First-principles data

tetragonal ordered WRuGe0.5Si3.5 (P4mm, #99) / DFT (PBEsol) / elastic modulus C13 120.1 GPa / elastic modulus C33 473.1 GPa / elastic modulus C44 136.5 GPa / maximum atom-resolved spin moment 0.138 μB / ν_H 0.266 / polycrystalline P-wave velocity 6.589 km s⁻¹
cubic Fr2KLaI6 (Fm-3m, #225) / hybrid DFT (HSE06) / calculated band-gap energy 4.4 eV
trigonal TiSeTe (P3m1, #156) / r²SCAN+rVV10 / density of states within about 0.2 eV of the Fermi energy 0.364 states/eV per atom / Fermi velocity averaged over the Fermi surface 3.308 10⁵ m/s
hexagonal Sc3Cu2Zn3 (P-62m, #189) / hybrid DFT (HSE06) / ΔH_f -0.3 eV per atom
tetragonal ScRhNi2 (P4/mmm, #123), on the lattice of ScRhPt2 / SevenNet-0 (machine-learned potential) (remark: without LO-TO splitting) / top zone-centre optical mode 176 cm-1
Cd4SnSe5 (I4/mmm), -1% uniaxial strain along [110] / HISS / mean atomic volume 23 A^3/atom
orthorhombic ordered In0.2Al0.8Sb0.2As0.8 (Imm2, #44), +1% biaxial strain in the (001) plane / r²SCAN+D3(BJ)-ATM / calculated band-gap energy 1.3 eV
tetragonal Ta5Nb (P4/mmm, #123) / r²SCAN+rVV10 / mean atomic volume 18 A^3/atom
trigonal Fe2Co (P-3m1, #164) / r²SCAN+rVV10 / net magnetization 2.4 Bohr magnetons per atom
Ag3AlGa2O6 (C2/m), +2% uniaxial strain along [001] / DFT (PBEsol) (remark: doubtful) / average high-frequency dielectric constant 6.245 / isotropically averaged refractive index n(λ → ∞) 2.499
tetragonal NaBTiO4 (I-4, #82) / hybrid DFT (HSE06) / calculated band-gap energy 5.8 eV
tetragonal LaTi2Ge4 (I4/mmm, #139) / DFT (LDA) / ΔH_f -0.6 eV per atom
orthorhombic PtPbSe (Pca21, #29) / DFT (PBEsol) / mean atomic volume 22 A^3/atom
Si7C5 (P31m) / DFT (PBEsol) / m_e* 0.35 m_0
orthorhombic Mg4NiRh (Cmmm, #65), -2% biaxial strain in the (010) plane / HISS / density of states within about 0.2 eV of the Fermi energy 0.225 states/eV per atom / E(ε) − E(0) 5.541 meV/atom / avg. in-plane stress (+ = tension) -2.858 GPa
monoclinic Sr2LaNbO6 (C2/m, #12) / MACE-MPA-0+D3(BJ) (machine-learned potential) / mean atomic volume 15 A^3/atom
Ti2TaCu (P4/mmm) / DFT (PBEsol) / lowest q = 0 optical phonon frequency ν_opt (minus sign if imaginary) 134.4 cm-1
trigonal ErSc3In2N6 (P3m1, #156) / PBEsol+SOC / calculated band-gap energy 0.0 eV
MgSiO3 (R32), at 4 GPa / DFT (r2SCAN) / relative change in volume ΔV/V_0 -1.675 %
cubic CaHfIrAl (F-43m, #216) / SCAN / calculated band-gap energy 1.2 eV
MoPt2Cu (Pmmm) / mBEEF / mean atomic volume 14 A^3/atom
cubic Ba3La (Fm-3m, #225) / hybrid DFT (HSE06) / bulk elastic modulus 12 GPa
cubic MgAl3 (Pm-3m, #221), on the lattice of MgGa3 / DFT (PBEsol) (remark: doubtful) / Fermi velocity averaged over the Fermi surface 12.68 10⁵ m/s
rhombohedral YCd2PO6 (R-3, #148) / DFT (r2SCAN) / ΔH_f -2.2 eV per atom
Sr2CuZnN (P4/mmm) / DFT (r2SCAN) / ρλ product along [001] 7.994 10⁻¹⁶ Ω m²
cubic W6AlSi (Pm-3, #200) / DFT (PBEsol) (remark: without LO-TO splitting) / top zone-centre optical mode 357 cm-1
tetragonal In4P2BiSb (P-4m2, #115) / DFT (r2SCAN) / lowest q = 0 optical phonon frequency ν_opt (minus sign if imaginary) 30.09 cm-1
AgZrZnSn (Pmmm) / PET-MAD-S 1.6 (machine-learned potential) / lowest q = 0 optical phonon frequency ν_opt (minus sign if imaginary) 88.90 cm-1
trigonal Ba2MgS3 (P-3m1, #164) / hybrid DFT (HSE06) / ΔH_f -1.9 eV per atom
B2 NiAl / BEEF-vdW / density of states within about 0.4 eV of the Fermi energy 0.451 states/eV per atom
tetragonal Ca4PbTe5 (I4/mmm, #139), at 2 GPa / hybrid DFT (HSE06) / calculated E_g^dir 1.656 eV
rhombohedral ordered GeS0.2Se0.6Te0.2 (R3m, #160) / DFT (LDA) / mean atomic volume 22 A^3/atom